Computed values

Calculations on Ga2In3As3Sb2 [Imm2] with DFT (PBEsol) yield a frequency of the lowest Γ-point optical mode (negative values denote imaginary frequencies) of 29.89 1/cm. With DFT (PBEsol), we obtain for Cd3HgSn4S4 [Cm] a frequency of the lowest Γ-point optical mode (negative values denote imaginary frequencies) of 26.22 1/cm. Calculations on hexagonal diamond Si (under biaxial strain of -2% in the (11-20) plane) with SCC-DFTB (tight binding) yield a frequency of the lowest Γ-point optical mode (negative values denote imaginary frequencies) of 117.9 1/cm. Calculations on ZnO [P3m1] with Tersoff (force field) yield a frequency of the lowest Γ-point optical mode (negative values denote imaginary frequencies) of 66.30 1/cm. Calculations on Au4In7Sb [P-43m] with DFT (PBEsol) yield a frequency of the lowest Γ-point optical mode (negative values denote imaginary frequencies) of 50.40 1/cm. With PET-OMAD-S (machine-learned potential), we obtain for BaCaLa2Rh [P4/mmm] a frequency of the lowest Γ-point optical mode (negative values denote imaginary frequencies) of 31.77 1/cm. With PET-OMat-S (machine-learned potential), we obtain for BeMg2O3 [Imm2] a frequency of the lowest Γ-point optical mode (negative values denote imaginary frequencies) of 217.7 1/cm. With DFT-LDA, we obtain for MgNiCuZn [F-43m] a frequency of the lowest Γ-point optical mode (negative values denote imaginary frequencies) of 160.8 1/cm. Calculations on TiAlC2 [P-6m2] with PET-OMat-S (machine-learned potential) yield a frequency of the lowest Γ-point optical mode (negative values denote imaginary frequencies) of 242.4 1/cm. Calculations on Cr2Mn3Al [P4/mmm] (+3% biaxial strain in the (001) plane, other dimensions held) with DFT (r2SCAN) yield a frequency of the lowest Γ-point optical mode (negative values denote imaginary frequencies) of 62.18 1/cm. Calculations on GaAlSSe2 [Cc] with PBE0-1/3 yield a frequency of the lowest Γ-point optical mode (negative values denote imaginary frequencies) of 68.52 1/cm. Calculations on NbWRu6Si4 [I4/mmm] with hybrid DFT (HSE06) yield a frequency of the lowest Γ-point optical mode (negative values denote imaginary frequencies) of -46.00 1/cm. Calculations on Al2InGa2As5 [Cm] with PET-OMAD-S+D3(BJ) (machine-learned potential) yield a frequency of the lowest Γ-point optical mode (negative values denote imaginary frequencies) of 45.42 1/cm. Calculations on Ti3Cu [Immm] with PET-OMat-S (machine-learned potential) yield a frequency of the lowest Γ-point optical mode (negative values denote imaginary frequencies) of 41.67 1/cm. Calculations on Ag2AsGaO4 [P-3m1] with MACE-MPA-0 (machine-learned potential) yield a frequency of the lowest Γ-point optical mode (negative values denote imaginary frequencies) of -74.30 1/cm. With DFT (r2SCAN), we obtain for MgCd2Be2Te5 [I-4m2] a frequency of the lowest Γ-point optical mode (negative values denote imaginary frequencies) of 31.44 1/cm. Calculations on Mg4ZnCd3Ga4 [P-43m] with DFT (PBEsol) yield a frequency of the lowest Γ-point optical mode (negative values denote imaginary frequencies) of 53.58 1/cm. Calculations on Heusler MnCo2Si (under biaxial strain of -1% in the (001) plane) with DFT (r2SCAN) yield a frequency of the lowest Γ-point optical mode (negative values denote imaginary frequencies) of 268.9 1/cm. With DFT (r2SCAN), we obtain for Cs2PdBr4 [I4/mmm] a frequency of the lowest Γ-point optical mode (negative values denote imaginary frequencies) of 23.50 1/cm, a mean high-frequency relative permittivity of 2.763 and an orientationally averaged refractive index in the long-wavelength limit of 1.662. With DFT (PBEsol), we obtain for KLaS2 [R-3m] a frequency of the lowest Γ-point optical mode (negative values denote imaginary frequencies) of 94.69 1/cm, a mean high-frequency relative permittivity of 4.860, an orientationally averaged refractive index in the long-wavelength limit of 2.205 and a signed birefringence (nε − nω) of -0.311. Calculations on MgSc2C [R-3m] with HSE12s yield a frequency of the lowest Γ-point optical mode (negative values denote imaginary frequencies) of 99.19 1/cm. With HSE06+D3, we obtain for BiSeI [P63mc] a frequency of the lowest Γ-point optical mode (negative values denote imaginary frequencies) of 15.96 1/cm. Calculations on ScRhAu2 [P4/mmm] (uniaxial strain ε = -3% along [110]) with hybrid DFT (HSE06) yield a frequency of the lowest Γ-point optical mode (negative values denote imaginary frequencies) of 91.24 1/cm. With hybrid DFT (HSE06), we obtain for CrIn4 [Im-3m] a frequency of the lowest Γ-point optical mode (negative values denote imaginary frequencies) of 36.07 1/cm.